InGaZnO4 in P2/m, nitrogen–gallium defect pair (NO–GaZn), Ga and Zn ordered in rows, charge +1, spin 1/2, on the O site with 2 Ga and 2 Zn at a mean 2.03 Å, about Cs symmetry, nucleus: In with 6 O at 2.14 to 2.22 Å, 3.22 Å from the atom with the most spin by DFT-HSE06 (remark: the isotropic part lacks core polarization) → principal ¹¹⁵In hyperfine value (smallest in size) -21.7 MHz, principal ¹¹⁵In hyperfine value (middle in size) -21.8 MHz, principal ¹¹⁵In hyperfine value (largest in size) -22.8 MHz
EtCp + O → cyclo[C(CH2CH3)CCHCHCH] + OH (all species adsorbed on Ru(10-15)) by r2SCAN+rVV10//rev-vdW-DF2 (remark: not checked against measurements) → reaction energy (each species adsorbed separately) 0.02 eV
amorphous SiO2 with 4.1 OH groups/nm², O atom (in a molecule with no bond to the surface; bonded to C; accepting an H bond from O) of intact adsorbed CF3COOH, coverage = 0.69/nm2 by HSE06 ΔSCF on r2SCAN+rVV10 geometries (remark: its lab check passed, but had no case like this; one small patch, and a learned potential made the glass; the surface is metastable, as it has a lower form) → core-level O 1s binding energy (from the vacuum level of the adsorbate-free surface, calibrated to one measured line) 538.78 eV, core-level O 1s binding-energy shift (relative to the substrate's own line) 0.61 eV
5-layer stack of BN in Ab Bc Cb Bc Ab stacking, atomic planes listed from the bottom, A/B/C for anions and a/b/c for cations by rev-vdW-DF2 with spin-orbit coupling (remark: not checked against measurements) → conduction band minimum relative to the vacuum above (at M) -1.970 eV, share of the conduction band minimum on layer 1 from the bottom 6 %, share of the conduction band minimum on layer 2 from the bottom 23 %, share of the conduction band minimum on layer 3 from the bottom 42 %, share of the conduction band minimum on layer 4 from the bottom 23 %, share of the conduction band minimum on layer 5 from the bottom 6 %